DFT results

Calculations on C₃H₅ClCu₂N₄S in C2/c with r²SCAN+rVV10 yield a magnitude of CQ(Cl) of 6.08 MHz and a highest Cl NQR frequency of 3.41 MHz.